Calculated properties

baddeleyite (ZrO₂), H–H defect pair (Hᵢ–Hᵢ), charge +1, spin 1/2, about C1 symmetry, nucleus: Zr with 7 O at 2.13 to 2.25 Å and 1 H at 2.39 Å, with the most spin / r²SCAN on HSE06 geometries (remark: hardly checked against measurements for such a metal; this charge is never the stable one; much of the isotropic part may be the PAW potential's error; the isotropic part is numerically unsure by about 3 MHz; the orbital term is left out, and may be large; the isotropic part lacks core polarization; in a test radical the isotropic part was over 25% off the all-electron value) / a_iso(⁹¹Zr) 48.4 MHz